First-principles data

Compound	Symmetry	Case	Method	Result
ordered Cd0.4Hg0.6Te	I-4m2	-	r2SCAN meta-GGA	mean atomic volume 35.4 Å^3/atom
C8H6O4	P-1	at 2 GPa	r2SCAN+D3(BJ)	calculated minimum vertical band gap 2.817 eV
In2Au	Fm-3m	+1.5% biaxial strain in the (110) plane	WC	density of states within about 0.2 eV of the Fermi energy 0.344 states/eV per atom; average electron speed at the Fermi level 11.62 10⁵ m/s
Mg2GeO4	I-42d	on the lattice of Mg2SiO4	DFT (PBEsol)	m_e* 0.36 m_e